r²SCAN run on Sc5AlSe4 (I4/m) finished: mean atomic volume = 20.9 Å³ per atom
r²SCAN run on Rb2KMg3H9 (P63/mmc) finished: mean atomic volume = 13.9 Å³ per atom
HSEsol run on BaTa2O6 (P-31m) finished: mean atomic volume = 15.3 Å³ per atom
r²SCAN run on Fe3NiSi (R-3m) finished: mean atomic volume = 11.2 Å³ per atom